## cubic Sc2O3 in Ia-3, interstitial Ar
HSE06 results
distance from the Ar atom to its nearest neighbour, O (charge 0): 2.42 Å
distance from the Ar atom to its nearest neighbour, O (charge -1): 2.38 Å
distance from the Ar atom to its nearest neighbour, O (charge -2): 2.36 Å